First-principles data

At the PBEsol ΔSCF on r²SCAN+rVV10 geometries level, a surface O atom (bonded to 3 Hf, and to Si of the adsorbate; 1.1 Å below the adsorbate-free surface's top heavy atom) beside intact adsorbed SiH3(NiPr2) on hydroxylated monoclinic HfO2(-111), with 2.3 terminal OH and 2.3 bridging OH per nm² (coverage 0.76 per nm²) (remark: its lab check passed, but had no case like this) shows an EB(O 1s) (adsorbate-free surface E_vac = 0, calibrated to one experimental line) of 536.04 eV and a ΔEB(O 1s) relative to the substrate line of 0.69 eV.

According to HSE06 ΔSCF on r²SCAN+rVV10 geometries, a surface O atom (bonded to Si, and to Al of the adsorbate; 0.5 Å below the adsorbate-free surface's top heavy atom; one of 2 alike) beside the adsorbed product of the step O-H* + O-AlMe(OiPr)* → (O)2Al(OiPr)* + CH4 (earlier: AlMe2(OiPr) monomer binds at O-H and loses Me as CH4) on amorphous SiO2 with 4.1 OH per nm² (coverage 0.69 per nm²) (remark: its lab check passed, but had no case like this; one small patch, and a learned potential made the glass; the surface is metastable, as it has a lower form; the product may have lower forms) has an EB(O 1s) (adsorbate-free surface E_vac = 0, calibrated to one experimental line) of 537.34 eV and a ΔEB(O 1s) relative to the substrate line of -0.83 eV.